Compound; System; Functional; Internuclear distance of the carbon-hydrogen bond [Å]; Bond distance R(C–C) [Å]; z coordinate relative to the highest non-hydrogen atom of the slab without adsorbate [Å]
bare anatase TiO2(101); C atom (bonded to 3 H and C) of intact adsorbed EtCOOH, coverage 0.86 per nm²; r2SCAN+rVV10; 1.09; 1.53; 2.4